Simulation summary

bare TiN(100), reaction Mo(MeCp)(CO)2(NO) → O* + C8H7MoNO2* (Mo(MeCp)(CO)2(NO) = dicarbonyl(methylcyclopentadienyl)(nitrosyl)molybdenum) at a full inhibitor layer of aniline (bound by aniline → C6H6N* + ½ H2; 4.5 per nm²), less one molecule per cell,, 1.78 nm² cell, gas at 10 Pa
functional: transition-state theory on optB88-vdW//r2SCAN+rVV10
remark: not checked against measurements; from a constrained structure, not a true saddle; other bonds change too; the top may be a constrained point on the way into the layer; with estimated vibrations
log10(k_rev/s⁻¹) at 250 °C: -13.7

clean (110) surface of tungsten, reaction Hf(MeCp)2Me2 → C14H19Hf* + H* (by C-H scission; Hf(MeCp)2Me2 = dimethylbis(methylcyclopentadienyl)hafnium) at a full inhibitor layer of acetic acid (bound by AcOH → C2H3O2* + ½ H2; 7.4 per nm²), less one molecule per cell,, surface cell area 1.48 nm², p = 10 Pa
functional: transition-state theory on rev-vdW-DF2//r2SCAN+rVV10
remark: not checked against measurements; a product has no bond to the surface, and might desorb; with estimated vibrations
log10(k_rev/s⁻¹) at 250 °C: -0.9

pristine cubic TaN(100), distorted, reaction MoCl5 → MoCl4* + Cl* at a full inhibitor layer of pyridine (bound by pyridine → C5H4N* + ½ H2; 5.2 per nm²), less one molecule per cell,, surface cell area 1.54 nm², p = 10 Pa
functional: transition-state theory on r2SCAN+rVV10
remark: not checked against measurements; each molecule is taken to wait as the bound ion; from a constrained structure, not a true saddle; the ideal slab's distortion is peculiar to this cell; the top may be a constrained point on the way into the layer; with estimated vibrations
log10(k_rev/s⁻¹) at 400 °C: 8.9

amorphous SiO2 film surface with an areal OH density of 4.1/nm², reaction O-H* + Y(MeCp)3 → O-Y(MeCp)2* + MeCpH (Y(MeCp)3 = tris(methylcyclopentadienyl)yttrium) at a full inhibitor layer of (dimethylamino)trimethylsilane (bound by SiMe3(NMe2) + H* → SiC3H9* + C2H7N; 2.8 per nm²), surface cell area 1.45 nm², p = 10 Pa
functional: transition-state theory on HSE06-D3(BJ)//r2SCAN+rVV10
remark: not checked against measurements; a product has no bond to the surface, and might desorb; a spectator ligand has slipped on or left its metal; one patch of a glass that a learned potential made; other bonds change too; the slab has a lower form; with estimated vibrations
log10(k_rev/s⁻¹) at 250 °C: 5.7

wurtzite CoO(0001) with 5.7 bridging OH per nm² (a model of native cobalt oxide), reaction O-H* + Hf(NMe2)4 → O-Hf(NMe2)3* + HNMe2 (Hf(NMe2)4 = tetrakis(dimethylamido)hafnium) at a full inhibitor layer of butylphosphonic acid (bound by BuPO3H2 → PC4H10O3* + H*; 2.8 per nm²), less one molecule per cell,, surface cell area 1.40 nm², p = 10 Pa
functional: transition-state theory on HSE06-D3(BJ)//r2SCAN+rVV10
remark: not checked against measurements; a product has no bond to the surface, and might desorb; from a constrained structure, not a true saddle; the true top may be higher; with estimated vibrations
log10(k_rev/s⁻¹) at 250 °C: 4.1

amorphous Al2O3 with 7.2 OH per nm², reaction MoCl5 → MoCl4* + Cl* at a full inhibitor layer of (dimethylamino)dimethyl(3,3,3-trifluoropropyl)silane (bound by SiMe2(C2H4CF3)(NMe2) + H* → SiC5H10F3* + C2H7N; 1.8 per nm²), 1.11 nm² cell, gas at 10 Pa
functional: transition-state theory on r2SCAN+rVV10
remark: not checked against measurements; a product has no bond to the surface, and might desorb; a surface atom is drawn up, over an unknown barrier; an unconfirmed saddle; one patch of a glass that a learned potential made; other bonds change too; the slab has a lower form; with estimated vibrations
log10(k_rev/s⁻¹) at 400 °C: 0.1

clean (110) surface of molybdenum, reaction MoO2Cl2 → MoO2Cl2* (between the inhibitors) at a full inhibitor layer of hexanethiol (bound by HexSH → C6H13S* + ½ H2; 5.9 per nm²), surface cell area 1.54 nm², p = 10 Pa
functional: transition-state theory on rev-vdW-DF2//r2SCAN+rVV10
remark: not checked against measurements; from a constrained structure, not a true saddle; other bonds change too; the inhibitors move aside, over an unknown barrier; the top may be a constrained point on the way into the layer; with estimated vibrations
log10(k_rev/s⁻¹) at 400 °C: -17.1

disordered RuO2 adlayer on Ru(0001) with surface OH coverage of 3.8 per nm² (model of native RuOx on Ru), reaction MoCl5 → MoCl4* + Cl* at a full inhibitor layer of 3-hexyne (bound by hexyne → C6H10*; 0.6 per nm²), surface cell area 1.57 nm², p = 10 Pa
functional: transition-state theory on r2SCAN+rVV10
remark: not checked against measurements; from a constrained structure, not a true saddle; one patch of a glass that a learned potential made; with estimated vibrations
log10(k_rev/s⁻¹) at 400 °C: 12.2

amorphous HfO2 film surface with an areal OH density of 6.7/nm², reaction Hf(NEtMe)4 → HfC12H32N4(H)* (in which the surface's O-H bond parts, with what it took from the surface in brackets; Hf(NEtMe)4 = tetrakis(ethylmethylamido)hafnium) at a full inhibitor layer of trimethoxy(propyl)silane (bound by Si(nPr)(OMe)3 + H* → SiC5H13O2* + CH4O; 2.5 per nm²), less one molecule per cell,, surface cell area 1.19 nm², p = 10 Pa
functional: transition-state theory on rev-vdW-DF2//r2SCAN+rVV10
remark: not checked against measurements; one patch of a glass that a learned potential made; with estimated vibrations
log10(k_rev/s⁻¹) at 250 °C: 11.7

AlN(0001), with NH2 on three in four of the top Al atoms and NH3 on the rest, carrying the product of N-H* + MoO2(acac)2 → N-MoO(OH)(acac)2*, reaction MoO(OH)(acac)2* + H2 → MoHO(OH)(acac)* + Hacac, surface cell area 1.00 nm², p = 10 Pa
functional: transition-state theory on rev-vdW-DF2//r2SCAN+rVV10
remark: not checked against measurements; an unconfirmed saddle; the polar slab has an unscreened field; the precursor's own reaction is doubtful; the saddle covers only part of the step; with estimated vibrations
log10(k_rev/s⁻¹) at 250 °C: 5.6
log10 of the reactive sticking probability at 250 °C: -10.5

clean (111) surface of rhodium, reaction Ru(EtCp)2 → Ru(EtCp)* + EtCp* (Ru(EtCp)2 = bis(ethylcyclopentadienyl)ruthenium), surface cell area 0.99 nm², p = 10 Pa
functional: transition-state theory on optB88-vdW//r2SCAN+rVV10
remark: r2SCAN+rVV10 missed its lab check on sticking probabilities; a higher saddle may lie on the way; crowded by its periodic images; its electronic state is in doubt; r2SCAN+rVV10's magnetism here may be an artefact
log10(k_rev/s⁻¹) at 250 °C: 4.6
log10 of the reactive sticking probability at 250 °C: 0.0

clean WC(0001) (W-terminated), reaction RuCp2 → C10H9Ru* + H* (by C-H scission; RuCp2 = bis(cyclopentadienyl)ruthenium), surface cell area 0.88 nm², p = 10 Pa
functional: transition-state theory on r2SCAN+rVV10
remark: this method missed its lab check on sticking probabilities; a lower, reacted state exists; the saddle may be that of another motion
log10(k_rev/s⁻¹) at 250 °C: -2.8
log10 of the reactive sticking probability at 250 °C: 0.0